Computed values

r2SCAN+rVV10 gives AgGaTe2 (101)/trigonal GeO2 (10-10) a shortest interfacial contact distance of 1.79 angstrom. r2SCAN+rVV10 predicts that Co2AlSi2 (11-20)/InOF (011) has a shortest interfacial contact distance of 1.78 angstrom and a potential step due to the interface dipole of 0.44 eV.